At the DFT (PBEsol) level, a neutral Al antisite on the As site (AlAs) (site 2 of 4) in Ga2Al3PAs4 (Imm2) (30 atoms per supercell) shows a calculated max. energy gap near E_F of 0.561 eV and a calculated gap between the highest occupied and lowest unoccupied levels of 0.000 eV. According to MACE-MPA-0 (machine-learned potential), ScTiIr (Pnma) has a Hill-averaged shear modulus G_H of 40.38 GPa, a Hill-averaged Young's modulus of 109.6 GPa, a VRH Poisson's ratio of 0.357, a longitudinal acoustic velocity (polycrystalline average) of 4.581 km/s, a polycrystalline transverse sound velocity of 2.159 km/s and a θ_D from elastic constants of 274.9 K. At the DFT (r2SCAN) level, the (11-20) surface of HfTa2NbC4 (R3m) (d_slab = 6.3 Å) shows a D(E) averaged from about 0.2 eV below to about 0.2 eV above E_F of 0.387 states/eV per atom. At the hybrid DFT (HSE06) level, the neutral Li interstitial (Li_{i}) in Ge8S3Te5 (Cm) (32 atoms per supercell) shows a calculated max. energy gap near E_F of 0.437 eV and a calculated gap between the highest occupied and lowest unoccupied levels of 0.000 eV. At the DFT (PBEsol) level, a La atom occupying a Sr lattice site (LaSr) (site 2 of 2) in Sr3ScTi2O9 (P-3m1) (1-in-6 replacement) shows a lattice constant a of 5.584 Å, a lattice parameter c of 6.838 Å, an average distance from the dopant site to its 12 nearest neighbors of 2.760 Å and a change in cell volume per atom of -0.433 %. According to hybrid DFT (HSE06), the (010) surface of PbSnS2 (C2/m) (d_slab = 8.2 Å) has an ionization potential of 5.04 eV. According to DFT (r2SCAN), a Bi atom occupying a Pt lattice site (BiPt) in L10 CoPt (1-in-16 replacement) has a D(E) averaged from about 0.4 eV below to about 0.4 eV above E_F of 0.750 states/eV per atom, a spin polarization near the Fermi level of -64.26 %, a net spin magnetization integrated over the cell of 38.12 μ_B and a largest local magnetic moment (spin contribution) of 2.184 μ_B. At the DFT (PBEsol) level, the (100) surface of Mg2CdZnSe4 (I-42m) (d_slab = 8.9 Å) shows an electron affinity of 5.42 eV. According to HSE06+D3(BJ), a neutral Nb vacancy in NbSiSe (P4/nmm) (48-atom cell) has a D(E) averaged from about 0.4 eV below to about 0.4 eV above E_F of 0.282 states/eV per atom. At the r²SCAN+SOC level, the (010) surface of TiMo3 (Cmmm) (d_slab = 6.7 Å) shows a D(E) averaged from about 0.2 eV below to about 0.2 eV above E_F of 1.242 states/eV per atom. At the DFT (r2SCAN) level, Sc2Co3CuAu3 (Cm) (remark: doubtful: the cell and its end members may not have kept one structure) shows an excess enthalpy over a mechanical mixture of Fmmm Sc2Co3Cu4 and Fmmm Sc2Co3Au4 of -15.97 meV per atom. According to DFT (r2SCAN), Fe2PtPdGaSi (P4mm) has a lattice constant a of 3.548 Å, a lattice parameter c of 6.482 Å, a mass per unit volume of 10.40 g/cc, a mean nearest-neighbour (NN) spacing of 2.429 Å and an average bond length from Ga to its 9 closest atoms of 2.549 Å.